Computed values

Within r2SCAN + SOC, Sr$_{5}$CrN$_{5}$ (space group C2/m, No. 12) is found to have a hole-band spin splitting of 0.00 meV, a valence-band spin-splitting strength α$_{v}$ of 0.00 eV Å, a conduction-band spin splitting Δ$_{c}$ of 0.00 meV and a spin-splitting coefficient α$_{CB}$ of 0.00 eV Å.

Within r2SCAN+rVV10, Y$_{4}$RhTe$_{2}$S (space group P2/m, No. 10) is found to have an enthalpy of formation of -1.6 eV/atom.

Within DFT (r2SCAN), MgZrTi$_{2}$N (space group P4/mmm, No. 123) is found to have a minimum titanium–nitrogen bond distance d$_{min}$ of 2.09 angstrom, a minimum zirconium–nitrogen bond distance d$_{min}$ of 2.27 angstrom and a minimum magnesium–zirconium bond distance d$_{min}$ of 2.96 angstrom.

ScZnSn (space group P6$_{3}$/mmc, No. 194) was studied in DFT (r2SCAN), where its volume-specific absorption cross-section σ$_{abs}$/V of a small sphere in H₂O (400–700 nm) equals 14 μm²/μm³ and its volume-specific absorption cross-section σ$_{abs}$/V of a small sphere in H₂O (700–1350 nm) equals 4.6 μm²/μm³.

Within DFT (r2SCAN), TiP$_{4}$O$_{12}$ (space group C2/c, No. 15) is found to have a single-crystal elastic constant C44 of 47.2 GPa, a single-crystal elastic constant C55 of 47.6 GPa, a single-crystal elastic constant C66 of 34.4 GPa, a single-crystal elastic constant C15 of 45.7 GPa, a single-crystal elastic constant C25 of -5.4 GPa and a single-crystal elastic constant C35 of -0.2 GPa.

Within GW (G0W0 from r2SCAN), AgVOF$_{4}$ (space group P2$_{1}$/c, No. 14) is found to have a theoretical smallest direct gap of 3.65 eV, a quasi-particle pole strength at the valence band top of 0.68, a renormalisation factor Z at the conduction-band minimum of 0.68, a theoretical band gap with SOC of 3.58 eV and a theoretical minimum direct band gap with spin-orbit coupling of 3.58 eV.

ZrBr$_{2}$Cl$_{6}$ (space group C2/c, No. 15) was studied in r2SCAN+rVV10, where its n-type DOS effective mass equals 7.5 m_e, its CB effective density of states at 300 K equals 5.1e+20 cm⁻³, its gap to the next-higher conduction band equals 0.00 eV, its m$_{h}$* equals 4.7 m_e, its effective hole mass for density of states calculations equals 4.7 m_e and its effective density of states for holes at T = 300 K equals 2.5e+20 cm⁻³.

Ca4Ni3CoSi8O24 (space group P2) was studied in r2SCAN+U, where its m$_{e}$*[100] equals 49 m_e.

Within DFT (r2SCAN), NiCrTiS4 (space group Imma) is found to have a S 3p electron count per atom (filled states) of 4.7 and a centre of gravity of the occupied S 3p states with respect to the Fermi energy of -4.06 eV.

V$_{4}$Ir$_{5}$Al (space group P4/mmm, No. 123) was studied in DFT (r2SCAN), where its vanadium 3d density of states at the Fermi energy per eV per vanadium atom equals 0.99, its iridium 5d density of states at the Fermi energy per eV per iridium atom equals 0.32 and its aluminum 3p density of states at the Fermi energy per eV per aluminum atom equals 0.083.

Hf$_{2}$NiGa$_{3}$ (space group Cm, No. 8) was studied in DFT (r2SCAN), where its average atomic basin volume of hafnium from Bader analysis equals 15.0 Å³, its average atomic basin volume of nickel from Bader analysis equals 15.4 Å³ and its average atomic basin volume of gallium from Bader analysis equals 17.1 Å³.

Within DFT (r2SCAN), ErNb$_{6}$Sn$_{5}$ (space group R$\bar{3}$m, No. 166) is found to have a volume-specific absorption cross-section σ$_{abs}$/V of a small sphere in H₂O (400–700 nm) of 12 μm²/μm³ and a volume-specific absorption cross-section σ$_{abs}$/V of a small sphere in H₂O (700–1350 nm) of 4.9 μm²/μm³.

Within r2SCAN+rVV10 shifted to the HSE06 gap, RbAuBr3 (space group C2/m) is found to have a n (E ∥ b, λ = 589 nm) of 1.30, a refractive index at 6° from [001] at a wavelength of 589 nm of 1.87 and a refractive index at 589 nm for light polarized almost perpendicular to the bc plane of 2.24.

RbGdMnTe$_{3}$ (space group Cmcm, No. 63) was studied in r2SCAN+rVV10, where its total magnetic moment per atom equals 0.0 μ_B/atom.

Within DFT (r2SCAN), Gd2Ti2O7 (space group C2/m) is found to have a single-crystal elastic constant C11 of 167 GPa, a single-crystal elastic constant C12 of 107 GPa, a single-crystal elastic constant C13 of 106 GPa, a single-crystal elastic constant C22 of 146 GPa, a single-crystal elastic constant C23 of 96.5 GPa and a single-crystal elastic constant C33 of 167 GPa.

Within DFT (r2SCAN), MoPd3 (space group Pmmn) is found to have a Re ε$_{r}$ at 633 nm wavelength of 5.9 and an ε″(633 nm) of 43.

HoNiSn (space group P$\bar{6}$2m, No. 189) was studied in DFT (r2SCAN), where its imaginary part of the interband dielectric function at 3 eV equals 19 and its imaginary part of the interband dielectric function at 5 eV equals 9.0.

Within DFT (r2SCAN), Pd$_{4}$AgBi (space group C2/m, No. 12) is found to have a volume-specific absorption cross-section σ$_{abs}$/V of a small sphere in H₂O (400–700 nm) of 19 μm²/μm³ and a volume-specific absorption cross-section σ$_{abs}$/V of a small sphere in H₂O (700–1350 nm) of 4.3 μm²/μm³.

Within DFT (r2SCAN), LaPd$_{6}$Sn (space group P4/mmm, No. 123) is found to have an unscreened Drude plasma energy of 3.63 eV, a minimum principal-axis bare plasma energy ħω_p,min of 3.52 eV, a lowest plasmon frequency of 9.70 eV, a plasmonic quality factor −ε$_{1}$/ε$_{2}$ at 633 nm of 0.08, a solar absorptance of an opaque sample of 44 % and a VLT (10 nm film) of 21 %.

Within r2SCAN+U, LiPuBr$_{3}$ (space group P2$_{1}$/m, No. 11) is found to have a modulus of the Pu atomic spin moment with SO coupling of 5.42 μ_B and a spin contribution to the total magnetic moment with SOC of 5.87 μB per formula unit.

Within DFT (r2SCAN), Ti$_{2}$Se (space group C2/m, No. 12) is found to have a single-crystal elastic constant C44 of 63.0 GPa, a single-crystal elastic constant C55 of 34.3 GPa, a single-crystal elastic constant C66 of 57.2 GPa, a single-crystal elastic constant C15 of -7.1 GPa, a single-crystal elastic constant C25 of 0.9 GPa and a single-crystal elastic constant C35 of -5.1 GPa.

Ti$_{2}$VMo (space group Fm$\bar{3}$m, No. 225) was studied in DFT (r2SCAN), where its volume-specific absorption cross-section σ$_{abs}$/V of a small sphere in H₂O (400–700 nm) equals 12 μm²/μm³ and its volume-specific absorption cross-section σ$_{abs}$/V of a small sphere in H₂O (700–1350 nm) equals 4.9 μm²/μm³.

Within DFT (r2SCAN), Sr$_{3}$YSn$_{12}$ (space group P4/mmm, No. 123) is found to have a volume of 28 Å³ per atom.

Within DFT (r2SCAN), HoFe₂Ge₂ (holmium iron germanide) (space group I4/mmm) is found to have a single-crystal elastic constant C11 of 173 GPa, a single-crystal elastic constant C12 of 98.7 GPa, a single-crystal elastic constant C13 of 74.9 GPa, a single-crystal elastic constant C33 of 199 GPa, a single-crystal elastic constant C44 of 57.0 GPa and a single-crystal elastic constant C66 of 85.4 GPa.